Simulation summary

Q: What does HSE06 hybrid DFT give for Ni3Sn4 (C2/m)?
A: The computed E_gap is 0.00 eV.
Experimentally, it has a band gap of 0 eV (metallic, no gap).

Task: estimate the RPA@r2SCAN result for hcp Ir (P6_3/mmc, no. 194).
Answer: E − E_fcc 77.52 meV per atom

Task: estimate the HSE06 hybrid DFT result for Sn2CGe (P-4m2, no. 115).
Answer: computed E_gap 0.00 eV

Q: What does PBE0 give for CsLaS2O8 (P-3m1)?
A: The computed E_gap is 7.57 eV.

Q: What does DFT (PBEsol) give for ordered Ba0.125Sr0.875Pb2 (Pm, no. 6) (remark: doubtful: the cells may differ in a second way, such as a distortion that only some of them made, so their differences needn't come from the stated change)?
A: The mean distance d_avg of the 3 nearest atoms from the Pb site is 3.223 angstrom.

Q: What does LAK give for ordered BeSn0.5Ge0.5P2 (I-4, no. 82)?
A: The electron band mass is 0.37 m_0.

Q: What does DFT (PBEsol) give for Zr4PdAu (I422, no. 97)?
A: The atomic volume is 20.0 Å³/atom.

Q: What does HISS give for AgZn2Ga (R3m, no. 160)?
A: The computed E_gap is 0.00 eV.